DFT results

According to rVV10, ZrTaSe2Te2 (P3m1) has an elastic constant C33 of 47.23 GPa, an elastic constant C44 of 14.05 GPa and a Poisson's ratio (Hill average) of 0.244.
According to PET-MAD-S 1.6+D3(BJ) (machine-learned potential), rhombohedral H₅NaRb₄ (R-3m, #166) has an energy of formation of -0.24 eV per atom.
According to r2SCAN meta-GGA, tetragonal AlKS₂ (I-42d, #122) (remark: doubtful) has a hole mass (harmonic mean over directions) of 1.315 m_e.
At the HSEsol level, trigonal CrSe₄Te₂W₂ (P3m1, #156) (remark: not the ground state; doubtful) shows a theoretical smallest direct gap of 1.188 eV.